Calculated properties

amorphous In-Ga-Zn-O (In:Ga:Zn = 2:1:3), O atom (bonded to 3 In and 1 Zn at 1.99 to 2.21 Å) (the higher in coupling of 2 such), defect-free, quenched sample 5
functional: r²SCAN with semicore states
remark: such values missed their lab check; a learned potential made the glass
C_Q (e²qQ/h) of ¹⁷O: 0.82 MHz

reaction Ir(MeCp)(cod)* → Ir(cyclo[C(CH2)CHCHCHCH])(cod)* + H* on Ir(111) precovered with 5.0 O per nm², 1.61 nm² cell, cod: 1,5-cyclooctadiene
functional: r²SCAN+rVV10//rev-vdW-DF2
remark: the same calculation in rev-vdW-DF2 missed its lab check on clean surfaces' barriers; any barrier to entering the layer is left out
transition-state energy referenced to the vapor-phase reactant: -1.29 eV

cobalt disilicide (Fm-3m, #225), decohesion at a (111) layer of interstitial hydrogen atoms, fluorite-type structure, 2.05 H per nm² or 1 per 4 primitive cells of the plane, neutral cell, cut between atomic planes 1.53 Å apart, with Si outermost on both sides, with H on the relaxed surface after cleaving
functional: r2SCAN meta-GGA
partial charge on hydrogen from Bader analysis: -0.43 e
d_min(H-Co): 1.591 Å
z(H) − z(topmost host atom): 0.86 Å

zinc-doped GaP (F-43m) with a dopant concentration of 3.9×10²⁰ atoms/cm³ (1.56% of the gallium replaced), periodic array of neutral dopants, at the undoped r2SCAN lattice, no spin-orbit coupling
functional: LAK on r²SCAN geometries
remark: the same calculation in HSE06 missed its lab check
calculated ΔEg (undoped host, same hole density, jellium background): 0.011 eV
hole optical effective mass (undoped host, same hole concentration, jellium background): 0.474 m₀
unscreened ħω_p (undoped host, same hole concentration in jellium): 1.06 eV

Hf (P63/mmc), dissolved Rh
functional: RPBE on r²SCAN geometries
remark: the same calculation in r2SCAN missed its lab check on differences between solutes
activation energy for vacancy-mediated diffusion at equilibrium, referenced to the most stable site: 2.81 eV

initially bare amorphous HfO2, with O replaced by 2 Cl at 2.5 per nm², recoil ejection of HfCl from the surface, kick along the outward normal to the group HfCl as a whole with ligands that it shared with its neighbours, which has 3 Hf-O, 3 Hf-Cl and 1 Cl-Hf bonds to the surface and whose Hf lies 3.63 Å below the highest atom, 1.19 nm² cell at 0 K, one trajectory after a recoil of 19.79 eV, the departing fragment being the kicked atoms with any ligands that hung on them, less any that have broken away
functional: r²SCAN molecular dynamics
remark: may be off, as the trajectory didn't conserve energy well; a learned potential made the glass
E⊥ of the departing fragment at 13.94 fs: 17.03 eV
E⊥ of the departing fragment at 25.82 fs: 13.62 eV
E⊥ of the departing fragment at 40.99 fs: 10.25 eV
E⊥ of the departing fragment at 58.67 fs: 7.84 eV
E⊥ of the departing fragment at 79.24 fs: 5.88 eV
E⊥ of the departing fragment at 103.26 fs: 4.12 eV

gaseous IF5, name: iodine pentafluoride
functional: binary-encounter-Bethe (BEB) theory on G0W0 levels//ωB97X-D3(BJ)
remark: not checked against measurements
position of the maximum in the electron ionisation cross-section: 112 eV

amorphous In-Ga-Zn-O (In:Ga:Zn = 3:1:2), O atom (bonded to 2 In and 1 Ga; 1.66 Å from the defect) at interstitial H (charge -1; as a hydroxyl; nearest metals Ga at 2.3 Å, Zn at 2.6 Å, In at 2.7 Å, Ga at 2.8 Å and In at 2.8 Å)
functional: LAK on r²SCAN geometries
remark: such values missed their lab check; a learned potential made the glass; it may ionize in a larger cell; metals trap two of the electrons, and in HSE06 such forms are almost never as stable as charge +1
C_Q (e²qQ/h) of ¹⁷O: 3.34 MHz

β-Si3N4(0001) covered with NH2 (6.0 nm⁻²) and NH (6.0 nm⁻²), band of the antisymmetric N-H stretch of weakly hydrogen-bonded NH2 bonded to Si (one mode per cell) at the reacting site after the step Ru(chd)(CO)3 → Ru(chd)(CO)2* + CO (chd = 1,3-cyclohexadiene), 1.5 nm² cell
functional: DFT (PBEsol)
remark: not checked against measurements; the product may have lower forms
IR band intensity per simulation cell (electric field along the surface normal): 8.7 km/mol

vacuum-separated Hf0.5Zr0.5O2 (001) slab containing 6 cation layers and constructed from the monoclinic structure (space group P21/c), Hf and Zr in alternate planes, 2×1 cell, bare, doped with 1 N for O and 1 F for O per 53 Å² cell, dopants in the second cation layer at the face with the lower vacuum level before doping
functional: r²SCAN+rVV10
remark: this method missed its lab check
energy change on dopant segregation from the middle of the slab (negative if energetically preferred): -0.009 eV per N

the reaction CH3OH* → CH3O* + H* on Ru(10-15) precovered with 5.9 C2H5 per nm², 1.35 nm² cell
functional: RPBE//rev-vdW-DF2
remark: the layer rearranges into a higher form than its reference, and a lower one may exist; the layer rearranges into a lower form than its reference; the layer has a lower arrangement that the search missed; the search may have missed a lower arrangement of the layer
transition-state energy relative to the separately adsorbed products: 0.95 eV

α-cristobalite SiO2(101) with a single-silanol density of 4.9 nm⁻², band of the C-C stretch of CH3 bonded to C (one mode per cell) at the reacting site after the step O-MoCl4* + AlEt3 → O-MoEtCl3* + AlEt2Cl (earlier: MoCl5 binds at O-H and loses Cl as HCl), 1.6 nm² cell
functional: r²SCAN+rVV10
remark: the product may have lower forms
average interatomic distance in the bonds that stretch: 1.524 Å
longitudinal interatomic force constant (Cartesian IFC) of the bond: 17.1 eV/Å²

4H-silicon carbide (P6_3mc, #186), point defect Y(Si), on the quasi-cubic site of Si, net spin 1 μB at charge 0 and 0 μB at charge -1
functional: HISS + one-dimensional multiphonon theory with HSE06 coupling
remark: from an extrapolated curve; other routes probably dominate; such values missed their lab check badly, and real capture can be far faster
direct multiphonon hole capture cross-section at 300 K, charge state -1: 3.6e-15 cm²

reaction Ta(NH2)Cp(CO)2* → TaCp(NH)(CO)2* + H* on N-terminated ε-TaN(10-11)
functional: r²SCAN+rVV10//rev-vdW-DF2
remark: this method puts whole depositions too far uphill
reaction energy with each species adsorbed separately: -1.21 eV

Si3N4 on polar Al0.25Ga0.75N surfaces, N atom (bonded to 1 H at 1.02 Å and 2 Si at 1.75 to 1.81 Å; 2.7 Å from the defect's centre; 2.2 Å into the amorphous Si3N4 from the interface at the N face (000-1) of Al0.25Ga0.75N) at an N vacancy (charge 0; spin moment 1 μB; 3.7 Å into the amorphous Si3N4 from the interface at the N face (000-1) of Al0.25Ga0.75N) in a stack
functional: PBEsol ΔSCF on HSE06 geometries
remark: atoms' shifts narrowly missed their lab check; one small model of the interface; the carrier is trapped on other atoms nearby; includes this model's interface dipole
initial-state contribution to the N 1s core-level shift relative to the mean line position inside defect-free Al0.25Ga0.75N: -0.05 eV
screening contribution to the N 1s core-level shift, referenced to the average inside the Al0.25Ga0.75N without the defect: 0.55 eV

wurtzite GaN (P63mc), Fe on Ga's site next to S on N's site, charge 0, Cs symmetry, local vibrational mode: the 2nd highest of 3, in a phonon gap
functional: r2SCAN meta-GGA
remark: its lab check passed, but had no case like this
harmonic wavenumber: 406 cm-1
harmonic frequency with ³⁴S substituted for the defect's ³²S: 397 cm-1